DFT results

r2SCAN run on Te2SeSO8 [Cm] (remark: doubtful: the cell and its end members may not have kept one structure) finished: E_mix (ref. TeSO4 and TeSeO4, both Ima2) = -1.097 meV atom⁻¹